elementary step MoNI* + H* → MoN* + HI* on β-Mo2N(001) with mixed Mo/N termination by harmonic transition-state theory on rev-vdW-DF2 (remark: this method missed its lab check on barriers; only an estimate, as no saddle converged) => log10 of the forward rate constant in s⁻¹ (200 °C, per site at unit coverages) -14.4, log10 of the forward rate constant in s⁻¹ (300 °C, per site at unit coverages) -9.6, log10 of the forward rate constant in s⁻¹ (400 °C, per site at unit coverages) -6.3, log10 of the backward rate constant in s⁻¹ (300 °C, per site at unit coverages) 11.5
OH* + * → H* + O* on Co(0001), with * a surface site by harmonic transition-state theory on rev-vdW-DF2 (remark: this method missed its lab check on barriers) => log10 of the forward rate constant in s⁻¹ (200 °C) 4.2, log10 of the forward rate constant in s⁻¹ (300 °C) 5.7, log10 of the forward rate constant in s⁻¹ (400 °C) 6.8, log10 of the backward rate constant in s⁻¹ (300 °C, per site at unit coverages) 2.6
the reaction RuHF4* + H* → RuF4* + H2* on Al-terminated RuAl(100) by harmonic transition-state theory on rev-vdW-DF2 (remark: this method missed its lab check on barriers) => log10 of the forward rate constant in s⁻¹ (200 °C, per site at unit coverages) -5.5, log10 of the forward rate constant in s⁻¹ (300 °C, per site at unit coverages) -2.3, log10 of the forward rate constant in s⁻¹ (400 °C, per site at unit coverages) 0.0, log10 of the backward rate constant in s⁻¹ (300 °C, per site at unit coverages) -4.7
reaction AlH(iPr-amd)* → Al(iPr-amd)* + H* on Cu(111), iPr-amd: N,N'-diisopropylacetamidinate by harmonic transition-state theory on RPBE//rev-vdW-DF2 => log10 of the forward rate constant in s⁻¹ (200 °C) 12.7, log10 of the forward rate constant in s⁻¹ (300 °C) 12.9, log10 of the forward rate constant in s⁻¹ (400 °C) 13.0, log10 of the backward rate constant in s⁻¹ (300 °C, per site at unit coverages) 11.5